Simulation summary

At the DFT-r2SCAN level, Zn₃Al (No. 12) ((010) plane strained biaxially by -2%) (remark: doubtful: the k-mesh, or the interpolation on it, may be too coarse) shows a b lattice parameter of 3.021 Å, a mass density of 6.243 g cm⁻³, a maximum first-shell Zn–neighbour separation r_max of 3.021 Å and an ε⊥ (normal to the (010) plane) of 3.585 %.
According to DFT-r2SCAN, KZn₂BS₃Cl₂ (No. 155) has an atomic volume of 23.9 Å3/atom.
According to evGW0@r2SCAN, MgZn₅CdTe₇ (No. 8) has a calculated energy band gap of 2.43 eV.
At the WC level, rocksalt lanthanum monoselenide shows a near-Fermi-level density of states (DOS, window half-width ≈ 0.4 eV) of 0.549 states/eV per atom.